Calculated properties

crystal & system & functional & remark & result \\
\hline
amorphous HfO2 with 6.7 OH per 100 Å² of surface & reaction MoCl5 → MoCl4* + Cl* at a full inhibitor layer of acetylacetone (enol) (bound by Hacac + OH* → C5H7O2* + H2O; 3.3 per nm²), less one molecule per cell,, 1.19 nm² cell & rev-vdW-DF2//r²SCAN+rVV10 & not checked against measurements; one patch of a glass that a learned potential made; the top may be a constrained point on the way into the layer & energy of the transition state with respect to the separated reactants 0.01 eV; ΔETS, inhibited minus uninhibited surface, each at its best site 2.17 eV \\
SiCl2 on Co/Si-terminated CoSi(100) in the presence of preadsorbed oxygen (10.2 × 10¹⁴ atoms/cm²) & 1.17 nm² cell & rev-vdW-DF2 & this method missed its lab check on clean surfaces; the surface itself rearranges; the layer rearranges into a lower form than its reference; the layer has a lower arrangement that the search missed; may include a further rebuilding of the surface & adsorption energy E_ads (negative = bound) -2.16 eV; E_ads − E_ads(clean surface), positive if weaker 0.26 eV \\
wet-chemical oxidation of the Ge-Ge bond in a GeH(GeH3)F-GeH3 cluster representing germanium by aqueous PAA (peracetic acid) & 3 further explicit waters, etchant at 1 mol/L, multistep oxidation & LC-ωPBE-D3(BJ)/SMD//B3LYP-D4 & this method missed its lab check; ωB97M-V's barriers for Ge and SiGe are far above those from measured etch rates & activation free energy at 25 °C (largest rise from the reactants or any earlier minimum) 139.9 kJ mol⁻¹; log₁₀(k_TST/s⁻¹) per bond (25 °C, [etchant] = 1 M) -11.7 \\
adsorbed CH3CH(CH3)CH2CH(CH3)CH3 on Ru(10-15) & - & optB88-vdW//rev-vdW-DF2 & the same calculation in rev-vdW-DF2 missed its lab check & adsorption energy E_ads (negative = bound) -1.12 eV; E_form using CH4 gas and H2 gas as references 2.63 eV \\
heavily doped InGaZnO4 (R3m) in which 1.4×10²¹ tungsten atoms per cm³ replace 11.1% of the zinc atoms & crystal with Ga and Zn in separate layers, periodic array of neutral dopants, at the undoped r2SCAN lattice, site symmetry m, no spin-orbit coupling & r2SCAN meta-GGA & not checked against measurements & scattering potential of the dopant for conduction electrons (product of cell volume and r.m.s. matrix element, wave vector change 0.73 Å⁻¹, 1.51 eV from the band edge) 9 eV Å³ \\
gaseous SnMe3(SiH3) & name: trimethyl(silyl)tin & ωB97M-V//ωB97X-D3(BJ) & not checked against measurements; the ion is at best metastable & adiabatic electron affinity Eea -0.28 eV; anion vertical electron detachment energy (VEDE) 0.96 eV \\
the reaction OCHCHCO* → OCCHCO* + H* on Co(0001) & - & rev-vdW-DF2 & - & C–H distance in the transition state, breaking bond 1.54 Å; absolute value of the transition-state imaginary frequency, frozen slab 733 cm^-1; net charge on the adsorbate at the saddle point (Bader partitioning) -1.22 e; zero-point energy correction to the forward activation energy -0.16 eV \\
Cu(100), with half a layer of Cl in fourfold hollows (c(2×2)) & reaction Cl* + BuSH → SBu* + HCl (BuSH = butanethiol), 1.01 nm² cell, gas at 10 Pa & transition-state theory on r²SCAN+rVV10 & this method missed its lab check on sticking probabilities & activation energy of the reaction from the adsorbed state, from the local Arrhenius slope at 250 °C 1.21 eV; log10 of the first-order pre-exponential factor for reaction of the adsorbed species in s⁻¹ at 250 °C 11.0; base-10 logarithm of the unimolecular rate constant from the adsorbed state in s⁻¹ at 250 °C -0.6; log10 of the rate constant of the reverse reaction in s⁻¹ at 250 °C 3.6; log10 of the reactive sticking probability at 250 °C -14.0 \\
adsorbate-free W(110) & reaction WCl4* → WCl3* + Cl* (further dissociation; following WCl5 → WCl4* + Cl*; the grafted W is bonded to four W of the surface), 1.13 nm² cell & rev-vdW-DF2//r²SCAN+rVV10 & not checked against measurements & ΔEr (product at best site found) 0.16 eV \\
the reaction MoH(Cp)* → MoH* + (Cp)* on Mo(111) & - & optB88-vdW//rev-vdW-DF2 & the same calculation in rev-vdW-DF2 missed its lab check & activation energy (Ea) relative to the adsorbed reactant state 1.03 eV \\
amorphous InGaZnO4 & Zn atom (bonded to 4 O; 3.81 Å from the defect) at an O vacancy (charge 0; the missing O was bonded to 1 In, 1 Ga and 1 Zn; nearest metals In at 1.6 Å, Ga at 1.7 Å, Zn at 2.2 Å, Zn at 3.0 Å and Ga at 3.6 Å) & r2SCAN meta-GGA & not checked against measurements; a learned potential made the glass; with the core hole its sign may differ & Zn 1s binding energy shift in the initial-state approximation, relative to the Zn mean in the pristine film 0.10 eV; Zn 1s binding energy shift without final-state effects, relative to the same atom in the absence of the defect 0.08 eV \\
gaseous Hacnac & name: 4-methylamino-3-penten-2-one & binary-encounter-Bethe (BEB) theory on Hartree-Fock orbitals with an ωB97M-V threshold & not checked against measurements & electron-impact total ionization cross section (TICS) at 8 eV 0.0384 Å²; electron-impact total ionization cross section (TICS) at 10 eV 0.482 Å²; electron-impact total ionization cross section (TICS) at 12 eV 0.993 Å²; electron-impact total ionization cross section (TICS) at 15 eV 2.08 Å²; electron-impact total ionization cross section (TICS) at 20 eV 5.43 Å²; electron-impact total ionization cross section (TICS) at 30 eV 11.0 Å² \\